Simulation summary

Hf2Ge [I4/mcm], Ti_Hf defect, sublattice concentration 1/16 by MS2 (remark: doubtful: it includes the strain energy of another functional's geometry) => substitution energy 0.27 eV
Zr4CuAs (101) [P4/mcc], 6.2 Å slab by r2SCAN meta-GGA => surface energy 1.74 J/m2
Ca5Zn3 [Fmmm], Mg_Zn defect (site 2 of 3), sublattice concentration 1/12 by r2SCAN meta-GGA => substitution energy 0.73 eV
Sr4SnO6 [R-3c], Sb_Sn defect, sublattice concentration 1/4 by r2SCAN meta-GGA => lattice constant a 9.922 Å, lattice constant c 12.07 Å, mean distance from the doped site to its 6 nearest neighbours 2.158 Å, change in volume per atom 0.805 %